DFT results

## LiBa4SbTe3 (space group P3m1)
optB86b-vdW results
ΔEf: -1.55 eV/atom

## HgSb2F12 (space group R-3)
r2SCAN+rVV10 results
ΔEf: -2.33 eV/atom

## RbKPdTeO5 (space group P-1)
r2SCAN results
ΔEf: -1.34 eV/atom

## Zr6TaIn3C6Bi2 (space group P2/m)
r2SCAN+rVV10 results
ΔEf: -0.73 eV/atom

## BiGa2S4 (space group P4/nnc)
r2SCAN results
ΔEf: -0.72 eV/atom

## MgHf23C12N12 (space group Pm)
r2SCAN results
ΔEf: -1.52 eV/atom

## Ta2Be17 (space group R-3m)
r2SCAN results
ΔEf: -0.20 eV/atom

## Rb2Rh4SiAs3 (space group P4mm)
r2SCAN results
ΔEf: -0.69 eV/atom

## rock-salt CsF (space group Fm-3m)
r2SCAN+rVV10 results
ΔEf: -2.92 eV/atom
measured: formation enthalpy = -553.5 kJ/mol (cubic, 298 K)

## BaLa27As26 (space group Pm-3m)
r2SCAN+rVV10 results
ΔEf: -1.43 eV/atom

## SrGaSbO (space group Pnma)
r2SCAN+rVV10 results
ΔEf: -1.61 eV/atom

## LaTaO4 (space group Pbca)
r2SCANh results
ΔEf: -3.53 eV/atom